Computed values

| Formula | System | Functional | Remark | Infrared intensity per cell for polarization perpendicular to the surface [km/mol] |
|---|---|---|---|---|
| α-cristobalite SiO2(101) with 4.9 single silanols per nm² | band of the Hf-O stretch of OH bonded to Hf (mixed with the Ti-O stretch of O bonded to C, Hf and Ti; Hf-O stretch of O bonded to Hf and Ti; 2 modes per cell) at the reacting site after the step Hf-O-H* + Ti(OMe)4 → Hf-O-Ti(OMe)3* + MeOH (earlier: HfCl4 binds at O-H and loses Cl as HCl, then H2O replaces the grafted group's Cl with OH, releasing HCl (three times)), 1.6 nm² cell | GGA-PBEsol | not checked against measurements; the product may have lower forms; less sure, as it couples to atoms that were held | 4.2 |